crystal; space group; case; functional; result
CsHgIrF6; P312; -; DFT (r2SCAN); conduction-band effective mass 1.30 m_0
CsInSn2F8; P-1; 119Sn nuclear gamma resonance (NGR) spectrum; DFT (r2SCAN); "isomer shift at Sn nuclei (CaSnO3 or SnO2 standard) 3.42 mm/s; Sn Mössbauer ΔE_Q 2.00 mm/s; Sn-site V_zz -23.9 ×10²¹ V/m²; EFG asymmetry (Sn) 0.21"
Zr10Ge7; P-31m; -; DFT (r2SCAN); ρ × λ (worst axis) 45.4 ×10⁻¹⁶ Ω m²
CaMg7Zn5; Imm2; -; DFT (r2SCAN); "unscreened free-carrier plasma energy ħω_p 5.18 eV; lowest principal unscreened plasma frequency 4.86 eV; ħω of the lowest plasmon 11.44 eV; plasmonic quality factor −ε_1/ε_2 at 633 nm 1.1; total solar absorptance of an opaque surface 20 %; T_vis of a 10 nm film 18 %"
ZnMnGa4Se8; P-4; -; r²SCAN+rVV10; "Zn 3d orbital occupancy per atom 10; occupied Zn 3d band center relative to the valence band maximum -6.44 eV; Mn 3d orbital occupancy per atom 5.3; occupied Mn 3d band center relative to the valence band maximum -2.51 eV; Ga 4s orbital occupancy per atom 1.0; occupied Ga 4s band center relative to the valence band maximum -7.14 eV"
SrBiFeO4; P21/m; -; r²SCAN+U; "m_h* (∥ b) 5.7 m_0; hole effective mass along [001] 14 m_0"
Ba2AgAuBi2; P-6m2; -; r²SCAN+rVV10; N(E_F) including spin-orbit coupling 0.017 per eV per atom
Mg14ZrAl; P-6m2; -; DFT (r2SCAN); ΔE_f 0.0 eV atom⁻¹